Q: What does WC give for tetragonal BaCa2OSb2Sr [I4mm] (remark: doubtful: it includes the strain energy of another functional's geometry)?
A: The ΔH_f is -1.7 eV/atom.

Q: What does PBEsol give for CaZnGe [Cmcm]?
A: The computed bandgap energy is 0.0 eV.

Q: What does HSEsol give for tetragonal CdHg2SeTe2 [I-4m2]?
A: The computed bandgap energy is 0.2 eV.

Task: estimate the HLE17 result for tetragonal ordered Mg0.5Cd0.5SiP2 [I-4] (biaxial ε_∥ = -1.2%, (001) plane).
Answer: computed lowest direct bandgap 2.541 eV

Task: estimate the rVV10 result for rhombohedral Cd3GeI8 [R-3m] (biaxial ε_∥ = +1%, (0001) plane).
Answer: lowest Γ-point phonon frequency excluding acoustic modes (imaginary reported as negative) 32.98 cm-1

Q: What does r2SCAN give for tetragonal ordered In0.2Al0.8Sb [I-4m2]?
A: The computed lowest direct bandgap is 1.362 eV.

Task: estimate the PBEsol result for rhombohedral potassium zinc bismuth antimonide (K4ZnBiSb) [R3m] (remark: doubtful).
Answer: hole conductivity effective mass (directional harmonic mean) 1.470 mₑ

Q: What does r2SCAN give for hexagonal Ta-Ru-Co compound TaRuCo [P63/mmc] (+3% strain applied along the [0001] axis)?
A: The average volume per atom is 14 Å3/atom.

Task: estimate the LDA result for monoclinic ordered Na0.5Li0.5BeSb [C2/m].
Answer: computed bandgap energy 0.8 eV

Task: estimate the vdW-DF result for orthorhombic La-Ru-Cu compound La4RuCu [Cmmm].
Answer: computed bandgap energy 0.0 eV

Task: estimate the vdW-DF2 result for rhombohedral cesium gold fluoride (Cs2AuF) [R-3m].
Answer: average volume per atom 37 Å3/atom

Task: estimate the rVV10 result for trigonal hafnium zirconium niobium telluride (HfZrNbTe6) [P3m1].
Answer: B_0 32 GPa

Q: What does r2SCAN give for trigonal AsBaO6Os [P312] (remark: not the ground state; doubtful: two programs disagree under PBEsol)?
A: The average of the 6 shortest interatomic distances from the Os site is 1.964 angstrom.

Task: estimate the N12-SX result for cubic Ti-Ag-Ga compound Ti2AgGa [Fm-3m] (at the lattice parameters of Sc2AgGa).
Answer: computed bandgap energy 0.0 eV

Task: estimate the PET-OMat-S (machine-learned potential) result for rhombohedral yttrium rhodium silicide (Y2Rh3Si) [R-3m].
Answer: c44 32.05 GPa, VRH Poisson's ratio 0.323, polycrystalline longitudinal sound velocity 5.089 km/s, transverse sound velocity v_t of the polycrystalline aggregate 2.600 km/s and elastic Debye temperature θ_D 334.0 K

Q: What does PBEsol give for RuCo2Al3 [P4/mmm]?
A: The c33 is 350.2 GPa, the c44 is 137.3 GPa, the VRH Poisson's ratio is 0.243, the polycrystalline longitudinal sound velocity is 7.253 km/s, the transverse sound velocity v_t of the polycrystalline aggregate is 4.227 km/s and the elastic Debye temperature θ_D is 610.3 K.

Task: estimate the LDA result for rhombohedral zinc indium hafnium oxide (ZnIn2HfO6) [R3] (at the lattice parameters of ZnIn2GeO6).
Answer: computed bandgap energy 2.3 eV

Task: estimate the LAK result for hexagonal Ta-Ru compound TaRu5 [P-62m].
Answer: computed bandgap energy 0.0 eV

Task: estimate the PBEsol result for monoclinic titanium carbide (Ti4C3) [C2/m] (at the lattice parameters of V4C3).
Answer: total EPC strength λ 0.203 and electron mean free path (EMFP) at room temperature 14.22 nm

Q: What does PET-OMat-S (machine-learned potential) give for MgTi2Pd3 [P4/mmm]?
A: The average volume per atom is 16 Å3/atom.

Q: What does PBEsol give for hexagonal calcium ruthenium tin germanide (CaRu3SnGe) [P-6m2]?
A: The total magnetic moment per atom is 0.2 μ_B/atom.

Task: estimate the Stillinger-Weber (force field) result for orthorhombic ordered Hg0.2Zn0.8Se0.6Te0.4 [Imm2].
Answer: lowest Γ-point phonon frequency excluding acoustic modes (imaginary reported as negative) 43.41 cm-1

Q: What does PET-OMAD-S (machine-learned potential) give for half-Heusler GeHfPt (+3.6% [001] uniaxial strain, lateral dimensions fixed)?
A: The lowest Γ-point phonon frequency excluding acoustic modes (imaginary reported as negative) is 153.0 cm-1.

Q: What does r2SCAN give for Al2B2PAs3 [Cm]?
A: The ΔH_f is -0.2 eV/atom.

Task: estimate the PET-OMAD-S (machine-learned potential) result for rhombohedral calcium magnesium sulfide (CaMgS2) [R-3m] (remark: without LO-TO splitting).
Answer: top zone-centre optical mode 315 cm-1

Q: What does rVV10 give for rhombohedral tin sulfide (SnS2) [R-3m] (+4.5% [1-100] uniaxial strain, lateral dimensions fixed)?
A: The lowest Γ-point phonon frequency excluding acoustic modes (imaginary reported as negative) is 22.10 cm-1.

Q: What does PBEsol give for hexagonal molybdenum gold carbide (Mo2AuC) [P63/mmc] (at the lattice parameters of Nb2AuC)?
A: The basal-plane ρ_e-ph at room temperature is 43.18 μΩ cm, the phonon-induced electrical resistivity in the c direction at room temperature is 48.32 μΩ cm, the total EPC strength λ is 0.776 and the electron mean free path (EMFP) at room temperature is 2.808 nm.

Task: estimate the PBEsol result for trigonal MgS4Sn5Te2 [P3m1] (at the lattice parameters of Cd5MgS4Te2).
Answer: lowest Γ-point phonon frequency excluding acoustic modes (imaginary reported as negative) -26.29 cm-1

Q: What does r2SCAN give for tetragonal barium zinc gallium silicide (BaZnGa2Si) [I-4m2]?
A: The density of electronic states g(E) within roughly 0.2 eV on either side of the Fermi level is 0.272 states/eV per atom, the isotropically averaged Drude plasma energy is 3.873 eV, the bare in-plane plasma frequency ω_p,ab is 4.395 eV, the Drude plasma energy ħω_p along the c axis is 2.523 eV, the direction-averaged resistivity scaling figure of merit (ρ_0λ) is 22.35 10⁻¹⁶ Ω m² and the product of resistivity and electron mean free path in the ab plane is 17.73 10⁻¹⁶ Ω m².

Task: estimate the mBEEF result for tetragonal barium beryllium arsenide (BaBe2As2) [I4/mmm].
Answer: hole conductivity effective mass (directional harmonic mean) 0.213 mₑ

Task: estimate the BEEF-vdW result for orthorhombic strontium bismuth molybdenum hydride (Sr4BiMoH4) [Cmmm].
Answer: ΔH_f -0.2 eV/atom

Q: What does PBEsol+SOC give for monoclinic magnesium vanadium iodide (MgVI4) [P2/m]?
A: The maximum local spin moment is 2.609 μ_B and the maximum absolute local orbital moment is 0.031 μ_B.